DFT results

Compound & Symmetry & Functional & Remark & Bulk modulus K [GPa] \\
\hline
intermetallic Ta₅VMo₄ & P4/mmm & SevenNet-0 (machine-learned potential) & - & 230 \\
intermetallic MoCo₂Cu & I4/mmm & HSE03 & - & 259 \\
SnGe₈C & R3m & DFT-PBEsol & - & 70 \\
CdHg2Zn2Se5 & Imm2 & DFT-PBEsol & - & 56 \\
intermetallic Zr₃FeCu & C2/m & PET-OMat-S (machine-learned potential) & doubtful & 101 \\
Cd₃S₂O & Cc & MACE-MPA-0 (machine-learned potential) & - & 62 \\
Pb₂Si (lead silicide) & Fm3̄m & DFT-PBEsol & - & 47 \\
intermetallic Mn₂Fe₂Co & R3̄m & DFT (r2SCAN) & - & 305 \\
intermetallic TiNi₃Al₆ & Amm2 & MACE-MPA-0 (machine-learned potential) & - & 126 \\
CaY₂Au₂ZnIn₃ & Imm2 & PET-MAD-S 1.6 (machine-learned potential) & - & 68 \\
Ti3VO6 & R3 & SevenNet-l3i5 (machine-learned potential) & - & 166 \\
LuSc₃C₃ (lutetium scandium carbide) & Cc & PET-OMat-S (machine-learned potential) & - & 89 \\
intermetallic Zr₅Ti₄Ir₄ & I4/m & PET-OMat-S (machine-learned potential) & - & 144 \\
CsF₂ (cesium fluoride) & I4/mmm & DFT-PBEsol & - & 23 \\
intermetallic BaPdGa & P6₃/mmc & vdW-DF2 & - & 38 \\
Li₃TeF & Pm3̄m & WC & - & 45 \\
Ca₄PbTe₅ (calcium lead telluride) & I4/mmm & DFT-PBEsol & - & 42 \\
YMnGe (yttrium manganese germanide) & P4/nmm & DFT (r2SCAN) & doubtful & 84 \\
NbPtGe & Pnma & PET-OMat-S (machine-learned potential) & - & 197 \\
CdMg₂Zn₂O₅ (cadmium magnesium zinc oxide) & C2 & MACE-MPA-0 (machine-learned potential) & - & 107 \\
intermetallic Mn₁₀FeCoNi₈ & I4/m & PET-OMat-S (machine-learned potential) & - & 157 \\
SrMgO₂ (strontium magnesium oxide) & P3₁21 & DFT (r2SCAN) & - & 95 \\
intermetallic HfPd₄Al₃ & R3̄m & PET-OMAD-S (machine-learned potential) & - & 156 \\
Zr₄I₄Br₃Cl & P1 & rVV10 & - & 27 \\